Computed values

## CsVP2S7 (C2), neutral S-on-P antisite, 33-atom cell
r2SCAN+D3(BJ) results
remark: doubtful
calculated largest gap near EF: 0.549 eV

## tellurium tetraiodide (TeI4) (P-1)
HSE06+D3(BJ) results
calculated largest gap near EF: 1.785 eV
calculated occupied-unoccupied gap: 1.785 eV